First-principles data

With DFT-LDA, we obtain for CoNi (#187) a density of states within about 0.4 eV of the Fermi energy of 1.163 states/eV per atom, a degree of spin polarisation around E_F of -64.93 %, a maximum local spin moment of 1.618 μB and a μ_orb of the most magnetic element of 0.074 μB. When CoNi (Fm-3m) is measured, the ordered moment is 1.8 μB (for Co, neutron diffraction).

With DFT (PBEsol), we obtain for the neutral Pt self-interstitial (Pt_i) in Sc6PtSn2 (#157) (27-atom cell) a density of states within about 0.4 eV of the Fermi energy of 1.065 states/eV per atom.

With r2SCAN meta-GGA, we obtain for a substitutional La impurity at the Sr site (La_Sr) in SrAuAg (#62) (1 in 8) a density of states within about 0.4 eV of the Fermi energy of 0.392 states/eV per atom.

With DFT (PBEsol), we obtain for Ge substituting for Si in Zr3C2Si (P63/mmc) (1 in 8) a density of states within about 0.4 eV of the Fermi energy of 0.283 states/eV per atom.

With r2SCAN meta-GGA, we obtain for Y6GeTe3Se2 (C2/m) a density of states within about 0.4 eV of the Fermi energy of 0.395 states/eV per atom.

Calculations on a neutral In monovacancy (V_In) in BaMg2AgIn (#107) (45-atom cell) with DFT-LDA yield a density of states within about 0.4 eV of the Fermi energy of 0.664 states/eV per atom.

Calculations on TiGaAl (I41/amd) with DFT (PBEsol) yield a density of states within about 0.4 eV of the Fermi energy of 0.444 states/eV per atom.

Calculations on a neutral Zn monovacancy (V_Zn) in ZrRhZnIn (#216) (32-atom cell) with r2SCAN+SOC yield a density of states within about 0.4 eV of the Fermi energy of 0.482 states/eV per atom.

With MGGAC, we obtain for SrMg6Au4 (P-6m2) a density of states within about 0.4 eV of the Fermi energy of 0.423 states/eV per atom.

Calculations on a substitutional Au impurity at the Ru site (Au_Ru) (site 4 of 4) in Ru4Rh (#164) (12.5% Au) with revTPSS yield a density of states within about 0.4 eV of the Fermi energy of 0.939 states/eV per atom.

With HSE06 hybrid DFT, we obtain for a neutral Pd-on-Zn antisite in Ti2PdCu2Zn2 (R-3m) (28-atom cell) a density of states within about 0.4 eV of the Fermi energy of 0.390 states/eV per atom, a degree of spin polarisation around E_F of -6.25 %, a M_tot per cell of 5.322 μB and a maximum local spin moment of 0.775 μB.

Calculations on Pd4Al (#198) with HISS yield a density of states within about 0.4 eV of the Fermi energy of 0.291 states/eV per atom.

With DFT-LDA, we obtain for Y3Sc3RhSi2 (#189) a density of states within about 0.4 eV of the Fermi energy of 1.144 states/eV per atom.

Calculations on MnCo2PtNi4 (#115) with DFT (PBEsol) yield a density of states within about 0.4 eV of the Fermi energy of 1.470 states/eV per atom, a degree of spin polarisation around E_F of -21.08 % and a maximum local spin moment of 2.858 μB.

With DFT (PBEsol), we obtain for neutral antisite Sc on the Hf sublattice (Sc_Hf) (site 2 of 3) in Sc3Hf5N8 (#166) (32-atom cell) a density of states within about 0.4 eV of the Fermi energy of 0.236 states/eV per atom.

With DFT (PBEsol), we obtain for a neutral Sn monovacancy (V_Sn) in AgCuNiSn (#11) (32-atom cell) a density of states within about 0.4 eV of the Fermi energy of 0.450 states/eV per atom.

With optB88-vdW, we obtain for a substitutional Pb impurity at the Mg site (Pb_Mg) in MgRh2 (#227) (6.25% Pb) a density of states within about 0.4 eV of the Fermi energy of 1.080 states/eV per atom.

With OFR2, we obtain for a substitutional Au impurity at the Cu site (Au_Cu) in Ag3Cu (#129) (12.5% Au) a density of states within about 0.4 eV of the Fermi energy of 0.297 states/eV per atom.

Calculations on BaPdNiZn (#160) with HSE06 hybrid DFT yield a density of states within about 0.4 eV of the Fermi energy of 0.363 states/eV per atom.

Calculations on the neutral H interstitial (H_i) in V3P (#82) (32-atom cell) with HSEsol yield a density of states within about 0.4 eV of the Fermi energy of 0.483 states/eV per atom.

With DFT-LDA, we obtain for Zr3Se2 (#69) a density of states within about 0.4 eV of the Fermi energy of 0.563 states/eV per atom.

With r2SCAN+SOC, we obtain for a substitutional Mo impurity at the Cu site (Mo_Cu) in Cu3AsS4 (#215) (1 in 12) a density of states within about 0.4 eV of the Fermi energy of 0.341 states/eV per atom.

With DFT (PBEsol), we obtain for a substitutional vanadium impurity at the Ti site (site 1 of 2) in Ti3C2O (#12) (1 in 18) a density of states within about 0.4 eV of the Fermi energy of 0.347 states/eV per atom.

With r2SCAN+rVV10, we obtain for a substitutional F impurity at the N site (F_N) (next to 2 Nb, 1 Ti and 3 W) in TiNbW2N4 (#38) (1 in 12) a density of states within about 0.4 eV of the Fermi energy of 0.257 states/eV per atom.